formula & symmetry & functional & calculated energy band gap [eV] \\
\hline
Bi$_{4}$Sb$_{2}$S$_{9}$ & No. 15 & r²SCAN+rVV10 & 1.5 \\